Simulation summary

With PW91, we obtain for AlIn2N3 (Cmc21) a computed VBM–CBM gap of 0.90 eV.
With LAK, we obtain for Ga2Al2SbP3 (P3m1, no. 156) a computed VBM–CBM gap of 0.24 eV.
With PBE0@PBE, we obtain for Ga4AlSb2As3 (Cm, no. 8) a computed VBM–CBM gap of 1.63 eV.
With r²SCAN, we obtain for a (11-20) slab of Ru4Co3 (R-3m, no. 166) (6.5 Å thick film) a computed VBM–CBM gap of 0.00 eV.